First-principles data

Formula & Symmetry & Theory & Bulk modulus B$_{0}$ [GPa] \\
\hline
MgCd2STe2 & P3m1 & PET-MAD-S 1.6+D3(BJ) (machine-learned potential) & 44 \\